Simulation summary

Formula; Symmetry; Functional; Average interband contribution to Im(ε) in the 800–2500 nm range
CeMnSi2; Cmcm, orthorhombic; DFT-r2SCAN; 35
La2Ni4ZnP3; P-4m2, tetragonal; DFT-r2SCAN; 27